{"compound": "Zr2P3S", "space_group": "P4mm", "method": "r2SCAN", "formation enthalpy [eV atom⁻¹]": -1.24}
{"compound": "InAlO3", "space_group": "P6_3/mmc, no. 194", "method": "r2SCAN+rVV10", "K_0 [GPa]": 211}
{"compound": "Ti4MoC5", "space_group": "R-3m", "method": "r2SCAN", "elastic shear modulus [GPa]": 207, "Young's modulus [GPa]": 499}
{"compound": "PrTa3O9(10-2) surface", "space_group": "P2_1/m, no. 11", "method": "r2SCAN", "adsorption energy of atomic hydrogen on a surface anion [eV]": 0.77}
{"compound": "alpha-lithium aluminum hexahydride", "observed": "density = 1.02 g/cm³", "method": "HSE06", "calculated smallest valence-to-conduction band separation at the same k-point [eV]": 4.91, "density [g/cc]": 1.04, "formation energy ΔE_cp relative to the most competing phases [meV/atom]": -14}
{"compound": "HfRhCu2", "space_group": "F-43m, no. 216", "method": "r2SCAN+rVV10", "formation enthalpy [eV atom⁻¹]": -0.30}
{"compound": "Pt3Bi2S2", "space_group": "I213", "method": "r2SCAN", "K_0 [GPa]": 82}
{"compound": "Zr3TiO8", "space_group": "I-42m", "system": "interstitial Co", "method": "r2SCAN, against HSE06's band edges", "ionisation energy of the defect's deepest level with respect to the closer band edge [eV]": 2.49}
{"compound": "Mg3MnO4", "space_group": "I4/mmm", "method": "r2SCAN+U", "calculated smallest valence-to-conduction band separation at the same k-point [eV]": 3.12}
{"compound": "InSn2S4", "space_group": "P2_1/m, no. 11", "method": "r2SCAN+rVV10", "formation enthalpy [eV atom⁻¹]": -0.56}
{"compound": "ZnTiNb2O8(010) surface", "space_group": "C2/c, no. 15", "method": "the study of adsorption in HSE06+D4 (starting from r2SCAN's structures)", "E_ads of CO (HSE06+D4) [eV]": -0.47}
{"compound": "Sr3Pd2Zn2P4", "space_group": "P-3m1, no. 164", "method": "r2SCAN", "magnetic moment [μB per atom]": 0.00}
{"compound": "Ag16Hg7NiSn8Se8S24", "space_group": "Cm, no. 8", "method": "r2SCAN+rVV10", "elastic shear modulus [GPa]": 13, "Young's modulus [GPa]": 35}
{"compound": "Zn2Te3O8(001) surface", "space_group": "C2/c, no. 15", "method": "r2SCAN", "specific surface energy [J m-2]": 0.38}
{"compound": "Gd2AgIn3", "space_group": "Pmm2", "method": "r2SCAN", "density [g/cc]": 8.57, "formation energy ΔE_cp relative to the most competing phases [meV/atom]": 10, "cohesion energy [eV atom⁻¹]": 3.55, "density of states at the Fermi energy [per eV per atom]": 0.34}
{"compound": "MnGe2Te4(0001) surface", "space_group": "R-3m, no. 166", "method": "r2SCAN+rVV10", "work function Φ [eV]": 4.84}